Formula & Symmetry & Theory & Formation energy [eV/atom] \\
\hline
Mg$_2$Pd$_5$GaSi$_2$ & P4/mbm & r²SCAN & -0.61 \\
Rh2CuZn & C2/m & r²SCAN & -0.14 \\
Pu(TeO3)2 & P21/c & r²SCAN & -1.89 \\
La$_6$C$_2$O$_2$N & C2/m & r²SCAN & -1.51 \\
BaSc$_2$Sb$_2$ & I4/mmm & r2SCAN+rVV10 & -1.05 \\
CeNb$_2$VO$_8$ & Cmmm & r2SCAN+U & -3.02 \\
Ta4V2Ge3C3 & C2/c & r²SCAN & -0.53 \\
RbCoCrF6 & C2/m & r2SCAN+U & -2.86 \\